{"formula": "monoclinic Cr2Cs3O8H", "sg": "C2/m, no. 12", "xc": "DFT-r2SCAN", "average Bader volume of Cs [Å3]": 34.6, "average Bader volume of Cr [Å3]": 7.3, "average Bader volume of O [Å3]": 18.1, "average Bader volume of H [Å3]": 1.2}
{"formula": "triclinic C32H22Cd2N6O14", "sg": "P-1, no. 2", "xc": "DFT-HSE06", "calculated minimum vertical gap between the valence and conduction bands [eV]": 3.38, "calculated energy gap including spin-orbit interaction [eV]": 3.38}
{"formula": "monoclinic RhMgCa2O6", "sg": "P2_1/c, no. 14", "xc": "DFT-r2SCAN", "modulus of elasticity in shear [GPa]": 76.2, "Young's modulus of elasticity [GPa]": 195, "Poisson's ratio σ": 0.28, "ρ [g/cc]": 4.43, "modulus of hydrostatic compression [GPa]": 145, "universal anisotropy index A^U": 0.09}
{"formula": "rhombohedral Mg3Li2GeSi", "sg": "R3m, no. 160", "xc": "DFT-r2SCAN", "splitting of the top two valence bands [eV]": 0.00}
{"formula": "monazite-type CaSO4", "sg": "P21/c", "xc": "DFT-r2SCAN", "E_form [eV atom⁻¹]": -2.4, "observed": "CaSO4 (orthorhombic, Cmcm): formation enthalpy -1434.1 kJ/mol (298 K)"}
{"formula": "orthorhombic Al5CuPtLa", "sg": "Imm2, no. 44", "xc": "DFT-r2SCAN", "total DOS at the Fermi energy calculated with SOC [per eV per atom]": 0.31, "SOC-corrected cohesive energy [eV atom⁻¹]": 4.55}
{"formula": "Y3Si5", "sg": "Fdd2", "xc": "DFT-r2SCAN", "average Y Bader charge [e]": 1.60, "average Si Bader charge [e]": -0.96}
{"formula": "orthorhombic NiCaGeSi", "sg": "Cmcm, no. 63", "xc": "DFT-r2SCAN", "lightness (L*)": 69, "a* coordinate in CIELAB color space": 3, "b* value": 0.00, "chroma (C*_ab)": 3}
{"formula": "tetragonal RhAcSiN", "sg": "P4/nmm, no. 129", "xc": "DFT-r2SCAN", "resistivity–mean free path product along the worst axis [×10⁻¹⁶ Ω m²]": 21.4}
{"formula": "Ti3Zn2In", "sg": "P4/mmm", "xc": "DFT-r2SCAN", "electron occupation of the 5p subshell per indium atom": 2.5, "normalized first moment of the occupied In 5p projected density of states about E_F [eV]": -3.37}
{"formula": "Sr2UTiS6", "sg": "C2/m", "xc": "DFT-r2SCAN", "E_form [eV atom⁻¹]": -1.9}
{"formula": "triclinic C4H14CaN2O7", "sg": "P-1, no. 2", "xc": "r2SCAN+rVV10", "main component V_zz of the EFG tensor at Ca [×10²¹ V/m²]": 1.90, "asymmetry parameter η of the Ca EFG tensor": 0.02, "absolute value of the nuclear quadrupole coupling constant of calcium [MHz]": 1.88, "highest nuclear quadrupole resonance frequency of calcium [MHz]": 0.402}